Simulation summary

Compound	Space group	Case	Functional	Remark	Result
MgScCo2Ni2	Imm2	-	vdW-DF2	-	net moment 0.41 μB/atom
CaNbNO$_{2}$	P4mm	-	GGA-PBEsol	doubtful	mean electron mass 0.60 m_e
LaZnAl	Imm2	(001)-plane biaxial strain: -1%	r²SCAN+SOC	-	volume 22.7 Å³/atom
Rh$_{2}$Ir	Immm	-	vdW-DF-cx	-	energy of formation -0.02 eV/atom
CdI2-type SiS$_{2}$	-	-0.5% axial strain in the [11$\bar{2}$0] direction	HSE06+D3(BJ)	-	calculated band gap 2.19 eV
Hf$_{2}$Sn	Cmmm	-	DFT-LDA	-	volume 20.4 Å³/atom
Nb$_{2}$Mn$_{3}$Sn	R$\bar{3}$m	using the Nb$_{2}$Mn$_{3}$Ge cell parameters	GGA-PBEsol	-	net moment 0.47 μB/atom
BFCl2	Cmcm	-	rVV10	without LO-TO splitting	top optical phonon 1209 cm-1